Calculated properties

Formula, Case, Theory, Remark, Isotropic ¹¹⁵In hyperfine coupling a [MHz], Axial ¹¹⁵In hyperfine coupling b (A∥ = a + 2b) [MHz]
c-indium oxide, "indium-site vacancy next to a hydrogen interstitial defect, charge -1, spin 1/2, on the In site with 6 O at a mean 2.19 Å, about C1 symmetry, nucleus: In with 6 O at 2.06 to 2.29 Å, 2.29 Å from the atom with the most spin", PBEsol on HSE06 geometries, this charge is never the stable one; the isotropic part lacks core polarization, -70.0, -1.91